Simulation summary

Ba2VSe4 [P21/m], at 300 K
functional: r2SCAN+rVV10
frequency below which heat is carried (50%): 34 cm-1
frequency below which heat is carried (90%): 140 cm-1

SrAc2H4S2 [I4/mmm], at 600 K
functional: r²SCAN
frequency below which heat is carried (50%): 57 cm-1
frequency below which heat is carried (90%): 113 cm-1

CdSiN2 [I-42d], at 300 K
functional: r²SCAN
frequency below which heat is carried (50%): 62 cm-1
frequency below which heat is carried (90%): 246 cm-1

CrS2 [R3m], at 600 K
functional: r2SCAN+rVV10
frequency below which heat is carried (50%): 106 cm-1
frequency below which heat is carried (90%): 192 cm-1

BaAl2Ti2O8 [P-3], at 600 K
functional: r²SCAN
frequency below which heat is carried (50%): 72 cm-1
frequency below which heat is carried (90%): 362 cm-1

VFe4AlSi2 [R-3m], at 300 K
functional: r²SCAN
frequency below which heat is carried (50%): 200 cm-1
frequency below which heat is carried (90%): 304 cm-1

CuAl5Se8 [C2], at 300 K
functional: r²SCAN
frequency below which heat is carried (50%): 36 cm-1
frequency below which heat is carried (90%): 73 cm-1

FeCrO3 [R-3], at 300 K
functional: r2SCAN+U
frequency below which heat is carried (50%): 91 cm-1
frequency below which heat is carried (90%): 229 cm-1

Ba3LaInS6 [R-3c], at 300 K
functional: r2SCAN+rVV10
frequency below which heat is carried (50%): 35 cm-1
frequency below which heat is carried (90%): 122 cm-1

FeSi-type RuGe, at 600 K
functional: r²SCAN
frequency below which heat is carried (50%): 73 cm-1
frequency below which heat is carried (90%): 186 cm-1

LaAlTeO6 [P-31c], at 300 K
functional: r²SCAN
frequency below which heat is carried (50%): 69 cm-1
frequency below which heat is carried (90%): 206 cm-1

gallium(III) fluoride [Cmcm], at 600 K
functional: r²SCAN
frequency below which heat is carried (50%): 66 cm-1
frequency below which heat is carried (90%): 356 cm-1

CsV3O6(SeO3)2 [P6_3], at 300 K
functional: r²SCAN
frequency below which heat is carried (50%): 44 cm-1
frequency below which heat is carried (90%): 199 cm-1

In2Ti2O7 [C2/m], at 600 K
functional: r²SCAN
frequency below which heat is carried (50%): 60 cm-1
frequency below which heat is carried (90%): 289 cm-1

lead(II) zirconate [P2_1/c], at 600 K
functional: r²SCAN
frequency below which heat is carried (50%): 40 cm-1
frequency below which heat is carried (90%): 254 cm-1

CuMn3Sn2S8 [R3m], at 300 K
functional: r²SCAN
frequency below which heat is carried (50%): 42 cm-1
frequency below which heat is carried (90%): 99 cm-1

EuGa2Si2O8 [P-3], at 300 K
functional: r²SCAN
frequency below which heat is carried (50%): 52 cm-1
frequency below which heat is carried (90%): 173 cm-1

Ga2Al2GeO8 [C2/m], at 600 K
functional: r²SCAN
frequency below which heat is carried (50%): 97 cm-1
frequency below which heat is carried (90%): 262 cm-1

La2SiO4(CO3) [P-1], at 300 K
functional: r²SCAN
frequency below which heat is carried (50%): 53 cm-1
frequency below which heat is carried (90%): 238 cm-1

BaBi2Al4O12 [I4/m], at 300 K
functional: r²SCAN
frequency below which heat is carried (50%): 56 cm-1
frequency below which heat is carried (90%): 171 cm-1

Sc2Se3 [R-3], at 600 K
functional: r²SCAN
frequency below which heat is carried (50%): 49 cm-1
frequency below which heat is carried (90%): 116 cm-1

BaCuCrTe3 [P2_1/m], at 300 K
functional: r2SCAN+rVV10
frequency below which heat is carried (50%): 33 cm-1
frequency below which heat is carried (90%): 86 cm-1

Sr2BN2Br [R-3m], at 600 K
functional: r²SCAN
frequency below which heat is carried (50%): 66 cm-1
frequency below which heat is carried (90%): 139 cm-1

CrSnSe3 [P2_1/m], at 300 K
functional: r2SCAN+rVV10
frequency below which heat is carried (50%): 35 cm-1
frequency below which heat is carried (90%): 96 cm-1